Calculated properties

one-shot HSE06 on r2SCAN+rVV10 orbitals and geometries run on a free-standing (-111) film of 6 cation layers cut from monoclinic (P21/c) HfO2, bare, doped with 1 La for Hf and 1 F for O per 44 Å² cell, dopants in the second cation layer (remark: not checked against measurements; the k-mesh can miss a band edge) finished: ionisation energy at the face closer to the dopants = 7.78 eV, ionization energy (IE) on the side opposite the dopants = 7.30 eV, EEA at the dopant-side face = 2.62 eV, χ (surface far from the dopants) = 2.14 eV, theoretical energy gap (counting any surface states) = 5.16 eV
RPBE run on Ta at a (112̄3)[11̄00] STGB in hcp Ru, 1.21 solutes per nm² of boundary (remark: the same calculation in r2SCAN missed its lab check) finished: segregation energy at the most favorable segregation site, referenced to the lowest-energy bulk Ru site (negative means segregation is favorable) = -0.80 eV
r²SCAN run on amorphous In-Ga-Zn-O (In:Ga:Zn = 1:1:2), In atom (bonded to 5 O; 2.94 Å from the defect) at an O vacancy (charge 0; the missing O was bonded to 1 Ga and 3 Zn; nearest metals Ga at 1.4 Å, Zn at 1.7 Å, Zn at 2.0 Å, Zn at 2.2 Å and In at 2.9 Å) (remark: not checked against measurements; a learned potential made the glass; with the core hole its sign may differ) finished: In 1s XPS binding energy shift (initial-state approximation) referenced to the mean of all In sites in the defect-free film = 0.20 eV, initial-state ΔBE(In 1s) vs. the same atom without the defect = -0.06 eV
ωB97M-V//ωB97X-D3(BJ) run on the gas-phase dissociative electron attachment e⁻ + ZnCl(acac) → ZnCl + acac⁻, acac: acetylacetonato (remark: not checked against measurements) finished: 0 K thermochemical threshold energy = 1.42 eV
HSE06 ΔSCF on r2SCAN+rVV10 geometries run on (1̄11)-oriented monoclinic HfO₂ after surface hydroxylation (2.3 × 10¹⁴ terminal and 2.3 × 10¹⁴ bridging OH groups/cm²), surface O atom (bonded to 2 H and Hf; donating an H bond to Cl; 0.2 Å above the adsorbate-free surface's top heavy atom) beside intact adsorbed BCl3, coverage = 0.76/nm2 (remark: its lab check passed, but had no case like this; a bond of the surface opens) finished: EB(O 1s) (adsorbate-free surface E_vac = 0, calibrated to one experimental line) = 539.40 eV, O 1s core-level shift with respect to the substrate line = 4.20 eV
rev-vdW-DF2 run on O₂ adspecies on the Al termination of RuAl(100) finished: adsorption zero-point energy difference, adsorbed minus free state = 0.04 eV, net Bader charge of the adsorbate = -1.64 e, adsorption-induced work function shift Δφ for a surface area of 1.07 nm² per adsorbate = 1.01 eV, highest adsorbate normal-mode frequency (harmonic approximation) = 783 cm^-1
transition-state theory on optB88-vdW//r2SCAN+rVV10 (no better than guessing on published processes) run on adsorbate-free W(110) against model SiOCH (methylated a-SiO₂, 2.8 Si-bound CH₃ and 1.4 OH per square nanometre), initial uptake of tetrakis(dimethylamido)hafnium after the inhibitor bis(dimethylamino)dimethylsilane (100 Pa; a full layer wherever it stays), gas-phase precursor at a pressure of 10 Pa (remark: r2SCAN+rVV10 missed its lab check on sticking probabilities; first steps on ideal surfaces, not a film's selectivity; one patch of a glass that a learned potential made; the slab may have a lower form; this approach missed its lab check on selectivity; uptake on SiOCH is rough; uptake on W(110) may be too high) finished: log10 of the uptake rate ratio of W(110) to SiOCH at 150 °C = -15.7, log10 of the uptake rate ratio of W(110) to SiOCH at 250 °C = -12.9, log10 of the uptake rate ratio of W(110) to SiOCH at 350 °C = -11.1
harmonic transition-state theory on rev-vdW-DF2 run on the reaction CHCHCCHCH* → CHCHCCH* + CH* on Co/Si-terminated CoSi2(110) (remark: this method missed its lab check on barriers) finished: 200 °C forward rate constant, log10(k/s⁻¹) = -5.6, 300 °C forward rate constant, log10(k/s⁻¹) = -2.3, 400 °C forward rate constant, log10(k/s⁻¹) = 0.0, log10 of the backward rate constant in site⁻¹ s⁻¹ at 300 °C and unit coverages = 4.5
ωB97M-V//ωB97X-D3(BJ) run on gas-phase EI fragmentation pathway HfHCl₂ + e⁻ → HfCl₂ + H⁺ + 2e⁻ (remark: not checked against measurements) finished: 0 K thermochemical threshold energy = 16.37 eV
ωB97M-V//ωB97X-D3(BJ) run on gas-phase dissociative electron attachment e⁻ + GeH2(NMe3) → GeH(NMe3)⁻ (as loosely held pieces) + H (remark: not checked against measurements) finished: 0 K thermochemical threshold energy = 2.83 eV
B3LYP-D4/C-PCM run on first transition state for B–N bond cleavage in B(OH)₂-NHSiH₃ (SiBN cluster model) by HF in water, 3 further explicit waters, etchant at 1 mol/L, associative path; at this point: B-F forms and H transfer finished: B–N distance to the leaving group = 1.461 angstrom, imaginary frequency (absolute value) = 292 cm^-1, forming B–F bond distance = 1.855 angstrom, angle θ between the incipient bond and the bond to the leaving group (LG) = 105 °
PBEsol on r2SCAN geometries run on NbN [P6̄m2], Ru diffusion via vacancies, Nb-substitutional, in a pair with V_Nb, rich limits at Δμi = 0 or zero vacancy formation energy, whichever is reached first, without other compounds (remark: the same calculation in r2SCAN missed its lab check; diffusion in real samples may be far faster) finished: Nb-rich activation energy for diffusion via equilibrium vacancies = 5.92 eV, N-rich activation energy for diffusion via equilibrium vacancies = 3.26 eV